Task: estimate the r²SCAN result for Mg₂La₃SbO₉ (P2₁/c).
Answer: electrons per atom (filled shells, Sb 5p) 1.0, band centre from the valence band top (filled shells, Sb 5p) -4.69 eV, electrons per atom (filled shells, O 2p) 5.0 and band centre from the valence band top (filled shells, O 2p) -1.92 eV

Q: What does r²SCAN give for weberite-type InMgNa₂F₇?
A: The field gradient Vzz (Mg) is 1.04 ×10²¹ V/m², the field gradient's asymmetry (Mg) is 0.58, the quadrupole coupling size (Mg) is 5.01 MHz, the highest NQR line (Mg) is 1.42 MHz, the field gradient Vzz (In) is 7.48 ×10²¹ V/m² and the field gradient's asymmetry (In) is 0.70.

Q: What does r²SCAN give for strontium gallium tantalate (I4/m)?
A: The quadrupole coupling size (Ga) is 1.53 MHz, the highest NQR line (Ga) is 0.766 MHz, the field gradient Vzz (Ta) is 0.87 ×10²¹ V/m², the field gradient's asymmetry (Ta) is 0.00, the quadrupole coupling size (Ta) is 66.5 MHz and the highest NQR line (Ta) is 14.3 MHz.

Q: What does r²SCAN give for AlCuNd (P6̄2m)?
A: The shear modulus is 34.5 GPa, the Young's modulus is 90.0 GPa, the Poisson ratio is 0.30, the density is 6.36 g/cm³, the hydrostatic bulk modulus is 75.8 GPa and the universal anisotropy index is 0.63.

Q: What does r²SCAN give for PdLaGeN (P4/nmm) (remark: metallic, and in good metals electrons carry most of the heat)?
A: The electronic thermal conductivity by Wiedemann Franz at 300 K is 17 W/(m K), the bulk over shear modulus is 2.53, the longitudinal sound speed is 4.99 km/s, the transverse sound speed is 2.54 km/s, the mean sound speed is 2.85 km/s, the Debye temperature is 326 K and the minimum lattice thermal conductivity is 0.83 W/(m K).

Task: estimate the r²SCAN result for Ru₂NbMg (P4/mmm).
Answer: nearest neighbours (Nb–Ru) 2.67 Å and nearest neighbours (Mg–Ru) 2.75 Å

Q: What does r²SCAN give for SnPt₉Mg₂ (P4/mmm)?
A: The formation energy is -0.55 eV/atom.

Q: What does r²SCAN give for Zn₂AuCaSi (I4mm)?
A: The volume is 18.7 Å³/atom.

Q: What does r²SCAN give for SnAl₅SrBa₄ (P6̄m2)?
A: The field gradient Vzz (Sr) is -1.60 ×10²¹ V/m², the field gradient's asymmetry (Sr) is 0.00, the quadrupole coupling size (Sr) is 11.8 MHz and the highest NQR line (Sr) is 1.96 MHz.

Task: estimate the r²SCAN result for SnZn₄Sr₂Ge₃ (P4̄m2).
Answer: interband ε2 (0.5 eV) 42, interband ε2 (0.75 eV) 22, interband ε2 (1 eV) 12, interband ε2 (1.25 eV) 8.4, interband ε2 (1.5 eV) 7.8 and interband ε2 (2 eV) 20

Task: estimate the r2SCAN+rVV10 result for VTc2O8 (C2/m).
Answer: mean electron effective mass 1.10 m_e

Task: estimate the r2SCAN+U result for Ca₂NiMnCm₂O₈ (Cm).
Answer: nearest neighbours (Mn–O) 1.86 Å, nearest neighbours (Ni–O) 1.98 Å, nearest neighbours (Ca–O) 2.21 Å and nearest neighbours (Cm–O) 2.23 Å

Task: estimate the r²SCAN result for Ga₁₂Pt₇Sr₂ (P6̄).
Answer: mean Bader charge (Sr) 1.41 e, mean Bader charge (Pt) -1.33 e and mean Bader charge (Ga) 0.54 e

Task: estimate the r2SCAN+U result for IrCuAsO₆ (C2/c).
Answer: electrons per atom (filled shells, As 4p) 1.1, band centre from the valence band top (filled shells, As 4p) -6.75 eV, electrons per atom (filled shells, O 2p) 4.9 and band centre from the valence band top (filled shells, O 2p) -4.16 eV

Task: estimate the r²SCAN result for AlAu₂MgSr (I4̄m2).
Answer: states at the Fermi level per eV per atom of its element (Sr 4d) 0.72, states at the Fermi level per eV per atom of its element (Au 5d) 0.082 and states at the Fermi level per eV per atom of its element (Al 3p) 0.76

Q: What does r²SCAN give for Ca3ZnGe3 (C2/m)?
A: The computed band gap is 0.00 eV.